Computed values

V4Ru8Ga3Si [Pmmm] was studied in r2SCAN, where its mean distance from Si to its 8 nearest neighbours equals 2.568 Å.
Zr3Mn3Ir3SiGe2 [Imm2] was studied in HSE06, where its mean distance from Si to its 8 nearest neighbours equals 2.642 Å.
Within r2SCAN, ordered ZrSi1.25Ge0.75 [Cm] is found to have a mean distance from Si to its 8 nearest neighbours of 2.743 Å and a mean distance from Ge to its 8 nearest neighbours of 2.750 Å.